DFT results

When B trapped at a vacancy of Si in cobalt monosilicide [P2_13] (B neighbouring 7 Co and 6 Si, vacancy creation included, B dissolved from rhombohedral α-B, Si removed to its elemental phase) is calculated with r²SCAN+rVV10 on rescaled r²SCAN geometries (remark: not checked against measurements), the solution energy without ZPE correction is 1.68 eV.
We ran LAK on r²SCAN geometries on an In atom (bonded to 6 O; 3.87 Å from the defect) (the lower in coupling of 2 such) at an O vacancy with one H 5.5 Å away (charge +1; as H on metal; the missing O was bonded to 1 In and 2 Ga; the metals nearest to the vacant site are Ga at 1.8 Å, Ga at 2.1 Å, In at 2.3 Å, Ga at 2.8 Å and Ga at 3.3 Å) in amorphous 2:3:1 indium-gallium-zinc oxide (remark: such values missed their lab check, which had only other elements; a learned potential made the glass) and found that its quadrupole coupling constant C_Q of ¹¹⁵In is -378 MHz.